First-principles data

| Formula | Symmetry | Method | Result | experiment |
|---|---|---|---|---|
| BaZnTiF₇ | P2₁/c | r2SCAN+U | site moments (Ti) 0.69 μB | - |
| CsCaUCl₆ | P3̄1c | r2SCAN+U | site moments (U) 2.72 μB | - |
| Nb₂VSi₂ | P4/mbm | DFT (r2SCAN) | site moments (Nb) -0.10 μB; site moments (V) 1.07 μB | - |
| NbVF₆ | P1̄ | r2SCAN+U | site moments (Nb) 0.56 μB; site moments (V) 2.20 μB | - |
| Sr₂CoPtO₆ | P1̄ | r2SCAN+U | site moments (Co) 2.91 μB; site moments (Pt) 0.43 μB | - |
| AgPuTe₂ | P4̄2₁m | r2SCAN+rVV10 | site moments (Pu) 4.93 μB; site moments (Te) -0.08 μB | - |
| NaAg2CrCl6 | P21/c | r2SCAN+U | site moments (Cr) 2.75 μB | - |
| KGdCoO3 | Cmcm | r2SCAN+U | site moments (Gd) 6.84 μB; site moments (Co) -2.38 μB | - |
| Ca₄Al₃CrSiBO₁₄ | P1 | r2SCAN+U | site moments (Cr) 1.47 μB | - |
| Mn₄Co₃Rh | I4/mmm | DFT (r2SCAN) | site moments (Mn) 3.19 μB; site moments (Rh) 0.30 μB | - |
| TiCo2Pt | P4/mmm | DFT (r2SCAN) | site moments (Ti) -0.59 μB; site moments (Co) 1.44 μB | - |
| Ti₅NbFe₆ | Immm | DFT (r2SCAN) | site moments (Nb) -0.63 μB | - |
| Li2CePuF8 | I-4 | r2SCAN+U | site moments (Ce) 0.95 μB; site moments (Pu) 4.46 μB | - |
| CsTlCuCl₆ | C2 | r2SCAN+U+rVV10 | site moments (Cu) 0.60 μB | - |
| FeCo | Imma | DFT (r2SCAN) | site moments (Fe) 2.97 μB; site moments (Co) 1.99 μB | FeCo (Pm-3m): ordered moment 2.9 μB (for Fe, ordered alloy, neutron diffraction and magnetometer), ordered moment 1.8 μB (for Co, ordered alloy, approximate, neutron diffraction and magnetization) |
| Cu₂NiSe₄ | P1̄ | DFT (r2SCAN) | site moments (Ni) 0.58 μB | - |
| Li2EuSiO4 | P3121 | DFT (r2SCAN) | site moments (Eu) 6.77 μB | - |
| YbTiSbO₆ | P312 | DFT (r2SCAN) | site moments (Yb) 0.94 μB | - |
| RhPd₆Pt | P4/mmm | DFT (r2SCAN) | site moments (Rh) 1.27 μB; site moments (Pt) 0.33 μB | - |
| Mn₂TiSi | P4/mmm | DFT (r2SCAN) | site moments (Mn) 2.14 μB; site moments (Ti) -0.77 μB; site moments (Si) -0.10 μB | - |
| HfZrFeRh | F4̄3m | DFT (r2SCAN) | site moments (Hf) -0.24 μB; site moments (Zr) -0.26 μB; site moments (Fe) 1.80 μB; site moments (Rh) 0.30 μB | - |
| TlCr₂Br₆ | P3̄1m | r2SCAN+U+rVV10 | site moments (Cr) 3.29 μB; site moments (Br) -0.05 μB | - |
| CsSrPuCl6 | P-31c | r2SCAN+rVV10 | site moments (Pu) 4.71 μB | - |
| LiEuTiO₄ | Pbcm | DFT (r2SCAN) | site moments (Eu) 5.95 μB | - |